Computed values

scalar-relativistic r2SCAN gives a free pair of neutral magnesium and tantalum atoms (energetically most favorable electronic state identified) a HOMO energy at 0.25 Å of -4.58 eV, a HOMO energy at 0.3 Å of -4.58 eV, a HOMO energy at 0.35 Å of -4.66 eV, a HOMO energy at 0.4 Å of -4.75 eV, a HOMO energy at 0.45 Å of -4.81 eV and a HOMO energy at 0.5 Å of -4.78 eV.